DFT results

Compound & Space group & System & Method & Result \\
\hline
CaLaMgTaO₆ & No. 4 & - & r²SCAN & atomic volume 12.3 A^3/atom \\
(30-31) BaPd₃Sn₂ surface & No. 183 & - & r²SCAN & surface formation energy 0.76 J/m² \\
MgSnO3 & Pbca & - & r²SCAN & magnetic moment 0.00 Bohr magnetons per atom \\
Cu₂HgSnTe₃Se & No. 8 & - & HSE06 & theoretical direct band gap 0.32 eV \\
MgGa2Te4 & I-4 & (211) surface & r²SCAN & surface formation energy 0.40 J/m² \\
Sc3PS2 & Immm & (010) surface & r²SCAN & E_vac − EF 2.97 eV \\
(011) SbSeS₅ surface & No. 1 & - & r2SCAN+rVV10 & surface formation energy 0.14 J/m² \\
CaRh₆B₄ & No. 191 & - & r²SCAN & calculated density 7.66 g/cm3; E_hull (compound itself excluded from the hull) 68 meV atom⁻¹; atomization energy per atom 5.87 eV atom⁻¹; DOS at the Fermi level 0.29 per eV per atom \\